DFT results

| compound | symmetry | case | functional | calculated smallest direct gap [eV] |
|---|---|---|---|---|
| ordered Cd₀.₅Zn₀.₅S | I4̄2d, No. 122 | - | HSE | 2.594 |
| GaIn₂TeSe₂ | Cm, No. 8 | - | HISS | 1.530 |
| Cs2PbF2Cl2 | I4/mmm | (100) surface, 9.7 Å film | N12-SX | 5.098 |
| Mo₂HfO₈ | P3̄m1, No. 164 | two-dimensional (2D) nanosheet, 2 monolayers | r2SCAN+rVV10 | 3.864 |